Simulation summary

Crystal; Symmetry; Method; Elastic stiffness C11 [GPa]; Elastic stiffness C12 [GPa]; Elastic stiffness C13 [GPa]; Elastic stiffness C33 [GPa]; Elastic stiffness C44 [GPa]
GaNi₃Te₂; #194; r2SCAN+rVV10; 169; 82.1; 15.5; 56.5; 16.0